First-principles data

PBEsol run on ordered Hf₀.₅Zr₀.₅NbO₄ (Pm, No. 6), neutral O vacancy (next to 2 Nb and 1 Zr), 24-atom cell, from the pure elements finished: energy of formation = 5.1 eV
PBEsol run on Ag₅Pb₂O₆ (P3̄1m, No. 162), neutral O vacancy, 26-atom cell, from the pure elements finished: energy of formation = 2.0 eV
PBE run on half-Heusler TiPtSn (F4̄3m, No. 216), neutral Pt-on-Ti antisite, 24-atom cell, from the pure elements (remark: doubtful: it includes the strain energy of another functional's geometry) finished: energy of formation = 3.3 eV
PET-OMAD-S (machine-learned potential) run on Si₅C₃ (Pm, No. 6), neutral C vacancy (site 2 of 3), 32-atom cell, Si-rich finished: energy of formation = 0.1 eV
r²SCAN run on α-CTa2 (P-3m1), neutral C vacancy, 27-atom cell, C-rich (remark: doubtful: it includes the strain energy of another functional's geometry) finished: energy of formation = 3.5 eV
PBE run on ordered Ga₀.₂₅Al₀.₇₅As (P2/m, No. 10), neutral Al vacancy (site 1 of 3), 32-atom cell, from the pure elements finished: energy of formation = 1.5 eV
vdW-DF2 run on InGa3Se3S (P3m1), neutral In interstitial, 32-atom cell, from the pure elements (remark: doubtful: it includes the strain energy of another functional's geometry) finished: energy of formation = 3.0 eV
PBE run on ordered Mg₀.₇₅Zn₀.₂₅O (Pmm2, No. 25), neutral O vacancy (site 1 of 4), under +0.75% of biaxial strain in the (010) plane ({0001} on the underlying hexagonal axes), 32-atom cell, from the pure elements (remark: doubtful: it includes the strain energy of another functional's geometry) finished: energy of formation = 5.1 eV
PBEsol run on GaAl₂PAs₂ (P3m1, No. 156), neutral As vacancy (next to 1 Al and 3 Ga), 24-atom cell, from the pure elements finished: energy of formation = 3.1 eV
PBEsol run on Ge (I4₁/amd, No. 141), neutral single vacancy, under +0.5% of biaxial strain in the (001) plane, 32-atom cell, from the pure elements finished: energy of formation = 2.5 eV [measured: Ge (Fd-3m): vacancy formation energy 1.999 eV]
PBEsol run on Hf2ZrSn3N8 (P1), neutral Sn vacancy (site 3 of 3), 28-atom cell, from the pure elements (remark: doubtful) finished: energy of formation = 7.9 eV
PBE run on Ti₂CO (R3̄m, No. 166), neutral Ti vacancy, 28-atom cell, from the pure elements (remark: doubtful: it includes the strain energy of another functional's geometry) finished: energy of formation = 3.0 eV
PBE run on ordered Hf₀.₉Zr₀.₁ (P6̄m2, No. 187), neutral Zr vacancy, 40-atom cell, Zr-rich (remark: doubtful: it includes the strain energy of another functional's geometry) finished: energy of formation = 1.8 eV
rVV10 run on ordered W₀.₅Mo₀.₅SeTe (P6̄m2, No. 187), neutral Se vacancy, 24-atom cell, from the pure elements finished: energy of formation = 3.4 eV
PET-OMat-S (machine-learned potential) run on 2H-AlN, neutral N self-interstitial, 48-atom cell, Al-rich finished: energy of formation = 7.4 eV
r²SCAN run on Al₄HfZrC₅ (R3m, No. 160), neutral C vacancy (site 1 of 5), 33-atom cell, from the pure elements finished: energy of formation = 1.4 eV
PBEsol run on Zr₄CN₃ (C2/m, No. 12), neutral C-on-N antisite (site 2 of 2), 32-atom cell, from the pure elements finished: energy of formation = 2.4 eV
r²SCAN run on TiCoSb (R3m), neutral Co-on-Ti antisite, under -2% of biaxial strain in the (111) plane (on the ordered crystal's own axes), 24-atom cell, from the pure elements (remark: doubtful: it includes the strain energy of another functional's geometry) finished: energy of formation = 2.9 eV
PET-MAD-S 1.6 (machine-learned potential) run on ZrTiS2Se2 (P-3m1), neutral Ti vacancy, 24-atom cell, from the pure elements (remark: doubtful: it includes the strain energy of another functional's geometry) finished: energy of formation = 8.3 eV
PET-MAD-S 1.6 (machine-learned potential) run on HfTa₂Mo₂C₅ (C2/m, No. 12), neutral C self-interstitial, 30-atom cell, from the pure elements finished: energy of formation = 3.8 eV
r2SCAN+rVV10 run on WTaTe4 (P-6m2), neutral Te vacancy (next to 3 W), 24-atom cell, from the pure elements (remark: doubtful: it includes the strain energy of another functional's geometry) finished: energy of formation = 3.4 eV
PET-MAD-S 1.6 (machine-learned potential) run on TaMoS₄ (P6̄m2, No. 187), neutral Mo-on-S antisite (next to 3 Mo), 24-atom cell, from the pure elements (remark: doubtful: it includes the strain energy of another functional's geometry) finished: energy of formation = 3.9 eV
PET-MAD-S 1.6 (machine-learned potential) run on LuThAl6 (P-6m2), neutral He interstitial, 24-atom cell, from the pure elements finished: energy of formation = 2.7 eV
optB88-vdW run on Hf₂TiSe₆ (C2/m, No. 12), neutral Ti-on-Hf antisite, 27-atom cell, from the pure elements (remark: doubtful: it includes the strain energy of another functional's geometry) finished: energy of formation = 0.8 eV
PBE+D3(BJ) run on Ge₂CO₂ (I4̄m2, No. 119), neutral Ge vacancy, 25-atom cell, from the pure elements finished: energy of formation = 8.0 eV
r²SCAN run on TiAl (P6̄m2, No. 187), neutral Al vacancy, 36-atom cell, Ti-rich finished: energy of formation = 2.1 eV
PBEsol run on FeB-type HfSi, neutral Si-on-Hf antisite, 32-atom cell, Si-rich finished: energy of formation = 2.2 eV
PBE+D3(BJ) run on TiSn₂S₄Se₂ (P3̄m1, No. 164), neutral S vacancy (next to 3 Sn), 36-atom cell, from the pure elements finished: energy of formation = 2.0 eV
PBE run on YLuSe₂F₂ (R3̄m, No. 166), neutral Lu vacancy, 24-atom cell, from the pure elements (remark: doubtful) finished: energy of formation = 7.7 eV
MS2 run on HfTaNbC₃ (Imm2, No. 44), neutral Ta vacancy, 30-atom cell, from the pure elements (remark: doubtful: it includes the strain energy of another functional's geometry) finished: energy of formation = 5.7 eV
LDA run on rock-salt SnTe (Fm3̄m, No. 225), neutral Te vacancy, 32-atom cell, Sn-rich (remark: doubtful: it includes the strain energy of another functional's geometry) finished: energy of formation = 1.7 eV
PBEsol run on Ga₅BAs₆ (Pmm2, No. 25), neutral B-on-As antisite (site 1 of 4), 24-atom cell, from the pure elements (remark: doubtful) finished: energy of formation = 2.4 eV